Computed values

HSE06+D3(BJ) gives trigonal Mg<sub>2</sub>Al<sub>2</sub>Se<sub>3</sub>Te<sub>2</sub> (P-3m1) an electron effective mass of 0.31 m_e. AM05+SOC predicts that rhombohedral SrVF<sub>6</sub> (R-3m) (at the lattice parameters of BaVF<sub>6</sub>) has a largest spin moment on one atom of 0.960 μB and a largest orbital moment on one atom, in size of 0.094 μB.